First-principles data

formula & symmetry & system & functional & remark & calculated band-gap energy [eV] & lab value \\
\hline
rhombohedral CrH$_{3}$Li$_{3}$O$_{3}$ & No. 146 & in the unit cell of Li$_{3}$MoO$_{3}$H$_{3}$ & HSE & - & 3.19 & - \\
cubic AlHf$_{7}$N$_{2}$ & No. 225 & in the unit cell of Ti$_{7}$AlN$_{2}$ & BEEF-vdW & - & 0.00 & - \\
rhombohedral Cd$_{4}$PbS$_{3}$Se$_{2}$ & No. 160 & - & HSE & - & 1.59 & - \\
orthorhombic Ba$_{2}$S$_{6}$SnZr & No. 31 & - & r²SCAN & - & 1.58 & - \\
trigonal ordered NaTaSe$_{1.5}$S$_{0.5}$ & No. 156 & under biaxial strain of +1% in the (0001) plane & HSE & - & 0.92 & - \\
Na2ZnSiS4 & Pc & on the lattice of Ag2ZnSiS4 & GGA-PBEsol & - & 3.42 & - \\
C15 ZrCo2 & Fd-3m & +1.5% biaxial strain in the (001) plane & r²SCAN & - & 0.00 & - \\
orthorhombic CuGa$_{2}$InLa & No. 44 & - & r²SCAN & - & 0.00 & - \\
triclinic C$_{6}$H$_{3}$F$_{5}$O$_{3}$Se & No. 2 & P = 1.5 GPa & DD-r2SCANH & - & 6.44 & - \\
rhombohedral C$_{3}$Hf$_{4}$O & No. 166 & - & HSE & - & 0.00 & - \\
tetragonal Mg$_{2}$PbSn$_{2}$Te$_{5}$ & No. 107 & +2% strain applied along the [110] axis & HSE & - & 0.71 & - \\
tetragonal Hf$_{5}$Mo$_{2}$ & No. 139 & in the unit cell of Ti$_{5}$Mo$_{2}$ & HISS & - & 0.00 & - \\
trigonal CCl$_{2}$Lu$_{2}$ & No. 164 & in the unit cell of Sc$_{2}$CCl$_{2}$ & PBEsol+U+SOC & - & 0.39 & - \\
triclinic C$_{6}$H$_{9}$N$_{5}$Pd & No. 2 & P = 4 GPa & TASK & - & 3.44 & - \\
rhombohedral Li$_{7}$O$_{6}$Ta & No. 146 & under biaxial strain of +1% in the (10$\bar{1}$0) plane & GW (G₀W₀@r2SCAN) & - & 6.98 & - \\
K2TiN2 & P-3m1 & +2.4% biaxial strain in the (0001) plane & N12-SX & - & 0.00 & - \\
ScAl6GaP8 & P3m1 & - & DD-r2SCANH & - & 1.98 & - \\
monoclinic O$_{8}$Se$_{3}$Te & No. 6 & - & r2SCAN+D3(BJ) & - & 3.90 & - \\
trigonal Pt$_{2}$S$_{8}$VZr & No. 156 & - & HSE06+D3(BJ) & - & 0.00 & - \\
rhombohedral Se$_{5}$Te$_{2}$Zn$_{7}$ & No. 160 & - & GW (G₀W₀@r2SCAN) & - & 1.78 & - \\
monoclinic Cr$_{2}$S$_{4}$Zr & No. 12 & AFM stacking of FM (100) layers & r²SCAN & - & 0.00 & - \\
tetragonal CrPd$_{6}$Rh & No. 123 & - & optB86b-vdW & not the ground state; doubtful & 0.00 & - \\
tetragonal B$_{2}$CS & No. 122 & - & DD-RSH-CAM & - & 2.33 & - \\
triclinic HfPdS$_{6}$Zr & No. 1 & +2% (010) biaxial strain, out-of-plane dimension fixed & r²SCAN & - & 1.06 & - \\
monoclinic Ca$_{4}$HfO$_{8}$Pt & No. 10 & under biaxial strain of -4.5% in the (010) plane & GGA-PBEsol & - & 0.90 & - \\
tetragonal PbS & No. 139 & - & M06-SX & - & 0.86 & PbS (Fm-3m): band gap = 0.41 eV (bulk) \\
hexagonal BaFe$_{4}$O$_{7}$ & No. 176 & +1.5% strain applied along the [1$\bar{1}$00] axis & HSE & not the ground state & 2.47 & - \\
monoclinic O$_{5}$PV & No. 15 & - & DSH & - & 2.78 & - \\
tetragonal AgGaHg$_{2}$Te$_{4}$ & No. 121 & -2.25% (001) biaxial strain, out-of-plane dimension fixed & r²SCAN & - & 0.24 & - \\
wolframite-type InNbO$_{4}$ & - & +1.6% strain applied along the [100] axis & mBJ & - & 4.22 & - \\
tetragonal Al$_{2}$Co$_{3}$Nb & No. 123 & - & HSE & - & 0.00 & - \\
CsMg2Hg2As3 & Pmmm & - & TASK & - & 0.76 & - \\